* LiFeO3 (P1), substitutional Ru on the Fe site (site 2 of 2), substitution level 1/6: r²SCAN+rVV10 (remark: not the ground state) total spin magnetic moment of the cell 16 μB, largest atomic spin magnetic moment 2.268 μB
* Mg3Hf3Zr (P63/m), (0001) surface, 7.4 Å film: HSE06 DOS near E_F (about ±0.2 eV) 0.762 states/eV per atom
* RuCo2Ni3Al6 (Pmm2), neutral Ni vacancy (next to 8 Al, 2 Co, 3 Ni and 1 Ru), 24-atom supercell: HSE06 DOS near E_F (about ±0.4 eV) 0.270 states/eV per atom, degree of spin polarisation around E_F -1.19 %
* L21 Co2FeAl, substitutional Ti on the Al site, substitution level 1/8: PBEsol (remark: doubtful) degree of spin polarisation around E_F -20.88 %
* Zn2NH (Fddd): PBEsol (remark: doubtful: it relaxed to a cell whose proportions differ from the given one's by over 8%) average volume per atom 10 Å3/atom
* Cr4InAlC2 (P-6m2): MACE-MPA-0 (machine-learned potential) Hill shear modulus 88.84 GPa, isotropic Young's modulus in the Voigt–Reuss–Hill (VRH) scheme 224.4 GPa, second-order elastic constant C11 273.8 GPa, second-order elastic constant C12 95.71 GPa, second-order elastic constant C13 96.50 GPa, second-order elastic constant C33 296.4 GPa
* Sc2RuNi (P4/mmm): r2SCAN heat of formation -0.6 eV/atom
* Fe3Al (I4/mmm), (100) surface, 4.0 Å film: HISS calculated VBM–CBM gap 0.0 eV; vs experimental value: bulk Fe3Al (Fm-3m): band gap = 0 eV (metallic, no gap)
* Ba2LaTi3O9 (P2/m), Hf substituting for Ti (site 2 of 2), 1 in 6: r²SCAN+D3(BJ) energy of substitution -0.5 eV
* TaNb2Fe8Al (P3m1): PBEsol+DMFT largest paramagnetic-state d-shell local moment at long times 0.878 μB, largest instantaneous d-shell magnetic moment 2.007 μB
* β-NaS: r2SCAN hole conductivity effective mass (directional harmonic mean) 1.041 m0
* HfZr3S8, sheet: r2SCAN E_vac − E_CBM 5.2 eV
* Au3In4Sn2 (I-4m2), (100) surface, 7.0 Å film: PBEsol (remark: doubtful) DOS near E_F (about ±0.2 eV) 0.483 states/eV per atom
* Ti4Co2Al5 (P2/m): r2SCAN bulk elastic modulus 127 GPa
* Zr2ScRhCu2Al3 (Amm2): BLYP (remark: doubtful: it includes the strain energy of another functional's geometry) formation energy referenced to the P-62m phases of Zr3RhCu2Al3 and Sc3RhCu2Al3 2.662 meV/atom
* Mg2ScCu (C2/m), Li substituting for Mg (12-fold site), 1 in 16: LDA (remark: doubtful: it includes the strain energy of another functional's geometry) energy of substitution 0.3 eV
* VNICl3, two-dimensional (2D) nanosheet: optPBE-vdW ionization energy 6.8 eV
* Ga8As3Sb5 (Amm2), Te substituting for Sb (site 3 of 4), 1 in 10: HSE06 (remark: doubtful) energy of substitution 0.5 eV
* Ba2RuN2 (I4/mmm), neutral native Ru interstitial, 25-atom supercell, referenced to the pure elements: SCAN+rVV10 (remark: doubtful: it includes the strain energy of another functional's geometry) formation energy 2.8 eV
* InSbGeTe4 (R3m), two-dimensional (2D) nanosheet, layer number N = 1: HSE03 (remark: doubtful) ionization energy 4.9 eV
* AgIn8 (I4/mmm), (101) surface, 8.2 Å film: HSE06 (remark: doubtful: it includes the strain energy of another functional's geometry) E_surf 0.4 J/m2
* Y2CuAl3 (P3m1), (11-20) surface, 6.6 Å film: BEEF-vdW DOS near E_F (about ±0.2 eV) 0.796 states/eV per atom
* PdPb2, slab model of the (100) surface, thickness ≈ 14 Å: HSE06 calculated VBM–CBM gap 0.0 eV
* Fe2Pd (Fd-3m), neutral Fe vacancy, 24-atom supercell, Pd-rich conditions: SevenNet-l3i5 (machine-learned potential) formation energy 0.7 eV
* Sc5Si2Sb (Fmmm), substitutional Ti on the Sc site (9-fold site), substitution level 1/20: HSE03 DOS near E_F (about ±0.4 eV) 0.686 states/eV per atom, degree of spin polarisation around E_F 31.53 %, total spin magnetic moment of the cell 9.138 μB, largest atomic spin magnetic moment 1.230 μB
* Ca2NiN2 (I4/mmm), substitutional Pd on the Ni site, substitution level 1/6: r²SCAN+rVV10 (remark: doubtful) total spin magnetic moment of the cell 0.000 μB
* LaScBi2O6 (R3), Sn substituting for Bi (site 2 of 2), 1 in 6: LDA (remark: doubtful: it includes the strain energy of another functional's geometry) energy of substitution 0.1 eV
* YHfNi (P4/nmm), neutral Ni vacancy, 24-atom supercell: HSE06 DOS near E_F (about ±0.4 eV) 0.718 states/eV per atom
* ordered Hf0.25Zr0.25Ti0.5NbGe (Amm2): PBEsol heat of formation -0.6 eV/atom
* TiNbCo6 (P-6m2), neutral Ti-on-Co antisite (site 1 of 2), 24-atom supercell: PBEsol mean outward relaxation of the nearest neighbours around the defect 0.052 Å, maximum host-atom displacement 0.150 Å
* Hf4Co7Ge6 (Im-3m), Nb substituting for Co (6-fold site), 1 in 14: PET-OMat-S (machine-learned potential) energy of substitution 0.7 eV
* ordered Sc0.75In0.25N (Cmmm), neutral N vacancy (site 1 of 4), 32-atom supercell, referenced to the pure elements: SevenNet-l3i5 (machine-learned potential) formation energy 2.2 eV